Simulation summary

* Sb in place of Si at the interface of TiSi(010) on Si(110), 1.59×10¹⁴ per cm²: r2SCAN (remark: the contact is strongly strained; an idealized interface; this method failed its lab check) energy relative to the main interface site (in place of Si, in the interior of Si) 1.40 eV, energy relative to the main interface site (in place of Si, in the fifth atomic layer of Si) 1.31 eV, energy relative to the main interface site (in place of Si, in the third atomic layer of Si) 1.09 eV, energy relative to the main interface site (in place of Si, in the second atomic layer of Si) 0.74 eV, energy relative to the main interface site (in place of Si, in the first atomic layer of Si) 0.00 eV, energy relative to the main interface site (in place of Si, in the interior of TiSi) 2.34 eV
* Se in place of Si at the interface of SiO2 on Si(001), rough model, 1.69×10¹⁴ per cm²: r2SCAN (remark: another sort of site lies lower; energies inside the oxide are probably several eV too high; a lone dopant may differ; an idealized interface; this method failed its lab check) energy relative to the main interface site (in place of O, in the interior of SiO2) -0.92 eV, energy relative to the main interface site (in place of Si, in the interior of SiO2) 8.00 eV
* C54-TiSi₂(111) contact on Si(001) with Ge_Si at the interface, 1.12×10¹⁴ cm⁻²: r2SCAN (remark: an idealized interface; this method failed its lab check) energy relative to the main interface site (in place of Si, in the interior of Si) 0.02 eV, energy relative to the main interface site (in place of Si, in the seventh atomic layer of Si) 0.02 eV, energy relative to the main interface site (in place of Si, in the third atomic layer of Si) 0.00 eV, energy relative to the main interface site (in place of Si, in the second atomic layer of Si) 0.00 eV, energy relative to the main interface site (in place of Si, in the first atomic layer of Si) 0.04 eV, energy relative to the main interface site (in place of Si, in the interior of C54-TiSi2) 0.32 eV
* Zr_Ti at the C49-TiSi₂(010)/Si₀.₅Ge₀.₅(001) interface, 1.62×10¹⁴ cm⁻²: r2SCAN (remark: an idealized interface; this method failed its lab check) energy relative to the main interface site (in place of Si, in the interior of Si0.5Ge0.5) 3.81 eV, energy relative to the main interface site (in place of Ge, in the interior of Si0.5Ge0.5) 3.85 eV, energy relative to the main interface site (in place of Ti, in the second atomic layer of C49-TiSi2) 0.00 eV, energy relative to the main interface site (in place of Ti, in the interior of C49-TiSi2) 0.42 eV
* Na interstitial at the abrupt Si(001)/SiO₂ interface, 1.69×10¹⁴ cm⁻²: r2SCAN (remark: energies inside the insulator are largely the cost of charging the slab; a lone dopant may differ; an idealized interface; this method failed its lab check) energy relative to the main interface site (as an interstitial, in the interior of Si) 2.17 eV, energy relative to the main interface site (as an interstitial, in the interface) 0.00 eV, energy relative to the main interface site (as an interstitial, in the interior of SiO2) 0.84 eV
* interstitial H at the Al₀.₂₅Ga₀.₇₅As/GaAs(001) interface, 1.56×10¹⁴ cm⁻²: r2SCAN energy relative to the main interface site (as an interstitial, in the interior of GaAs) 0.05 eV, energy relative to the main interface site (as an interstitial, in the interface) 0.00 eV, energy relative to the main interface site (as an interstitial, in the interior of Al0.25Ga0.75As) 0.00 eV
* Be_Al, Be_Ga or Be_In at the In₀.₅Al₀.₅P/In₀.₅Ga₀.₅P(001) interface, 1.55×10¹⁴ cm⁻²: r2SCAN energy relative to the main interface site (in place of In, in the interior of In0.5Ga0.5P) 0.02 eV, energy relative to the main interface site (in place of Ga, in the interior of In0.5Ga0.5P) -0.03 eV, energy relative to the main interface site (in place of Ga, in the eighth atomic layer of In0.5Ga0.5P) -0.03 eV, energy relative to the main interface site (in place of In, in the fourth atomic layer of In0.5Ga0.5P) 0.06 eV, energy relative to the main interface site (in place of Ga, in the fourth atomic layer of In0.5Ga0.5P) 0.00 eV, energy relative to the main interface site (in place of Ga, in the second atomic layer of In0.5Ga0.5P) 0.03 eV
* AlN/GaN(0001) heterostructure with an interfacial N atom replaced by Te, 2.85×10¹⁴ cm⁻²: HSE06 energy relative to the main interface site (in place of N, in the interior of GaN) 0.01 eV, energy relative to the main interface site (in place of N, in the fourth atomic layer of GaN) 0.00 eV, energy relative to the main interface site (in place of N, in the second atomic layer of GaN) 0.08 eV, energy relative to the main interface site (in place of N, in the interior of AlN) 1.13 eV
* C54-TiSi₂(111) contact on Si(001) with N_Si at the interface, 1.12×10¹⁴ cm⁻²: r2SCAN (remark: another sort of site lies lower; an idealized interface; this method failed its lab check) energy relative to the main interface site (in place of Si, in the first atomic layer of Si) 0.00 eV, energy relative to the main interface site (in place of Si, in the first atomic layer of C54-TiSi2) 0.46 eV, energy relative to the main interface site (as an interstitial, in the interior of C54-TiSi2) 2.14 eV, energy relative to the main interface site (in place of Si, in the interior of C54-TiSi2) 2.95 eV
* selenium occupying Ge or Si lattice sites at the interface of germanium on (111)-oriented silicon, 1.95×10¹⁴ cm⁻²: r2SCAN energy relative to the main interface site (in place of Si, in the interior of Si) -0.02 eV, energy relative to the main interface site (in place of Si, in the sixth atomic layer of Si) -0.02 eV, energy relative to the main interface site (in place of Si, in the third atomic layer of Si) 0.00 eV, energy relative to the main interface site (in place of Si, in the second atomic layer of Si) 0.03 eV, energy relative to the main interface site (in place of Si, in the first atomic layer of Si) 0.07 eV, energy relative to the main interface site (in place of Ge, in the first atomic layer of Ge) 0.09 eV
* gallium occupying Ge or Si lattice sites at the interface of germanium on (110)-oriented silicon, 1.59×10¹⁴ cm⁻²: HSE06 energy relative to the main interface site (in place of Si, in the interior of Si) 0.52 eV, energy relative to the main interface site (in place of Ge, in the first atomic layer of Ge) 0.09 eV, energy relative to the main interface site (in place of Ge, in the second atomic layer of Ge) 0.00 eV, energy relative to the main interface site (in place of Ge, in the interior of Ge) -0.07 eV
* phosphorus replacing silicon at the interface between TiN(111) and Si(111), 1.95×10¹⁴ cm⁻²: r2SCAN (remark: an idealized interface; this method failed its lab check) energy relative to the main interface site (in place of Si, in the interior of Si) 0.94 eV, energy relative to the main interface site (in place of Si, in the sixth atomic layer of Si) 0.71 eV, energy relative to the main interface site (in place of Si, in the third atomic layer of Si) 0.15 eV, energy relative to the main interface site (in place of Si, in the second atomic layer of Si) 0.24 eV, energy relative to the main interface site (in place of Si, in the first atomic layer of Si) 0.00 eV
* Sb in place of Ge or Si at the interface of Ge on Si(001), 1.69×10¹⁴ per cm²: r2SCAN energy relative to the main interface site (in place of Si, in the interior of Si) -0.04 eV, energy relative to the main interface site (in place of Si, in the sixth atomic layer of Si) -0.02 eV, energy relative to the main interface site (in place of Si, in the third atomic layer of Si) 0.00 eV, energy relative to the main interface site (in place of Si, in the second atomic layer of Si) 0.05 eV, energy relative to the main interface site (in place of Si, in the first atomic layer of Si) 0.04 eV, energy relative to the main interface site (in place of Ge, in the second atomic layer of Ge) 0.08 eV
* Te in place of Si at the interface of TiN(001) on Si(001), 1.35×10¹⁴ per cm²: HSE06 (remark: a lone dopant may differ; an idealized interface; the same calculation in r2SCAN failed its lab check) energy relative to the main interface site (in place of Si, in the interior of Si) 3.12 eV, energy relative to the main interface site (in place of Si, in the third atomic layer of Si) 1.67 eV, energy relative to the main interface site (in place of Si, in the first atomic layer of Si) 0.00 eV
* substitutional N on the Si site at the GaP/Si(001) interface, 1.69×10¹⁴ cm⁻²: HSE06 (remark: another sort of site lies lower) energy relative to the main interface site (in place of Si, in the interior of Si) 0.55 eV, energy relative to the main interface site (in place of Si, in the second atomic layer of Si) 0.00 eV, energy relative to the main interface site (as an interstitial, in the interface) -0.29 eV
* Mg-on-Ga or Mg-on-In substitutional defect at the interface of In₀.₂₅Ga₀.₇₅As on (001) GaAs, 1.56×10¹⁴ cm⁻²: r2SCAN energy relative to the main interface site (in place of Ga, in the interior of GaAs) 0.25 eV, energy relative to the main interface site (in place of Ga, in the seventh atomic layer of GaAs) 0.24 eV, energy relative to the main interface site (in place of Ga, in the third atomic layer of GaAs) 0.19 eV, energy relative to the main interface site (in place of Ga, in the first atomic layer of GaAs) 0.17 eV, energy relative to the main interface site (in place of In, in the second atomic layer of In0.25Ga0.75As) 0.23 eV, energy relative to the main interface site (in place of Ga, in the second atomic layer of In0.25Ga0.75As) 0.00 eV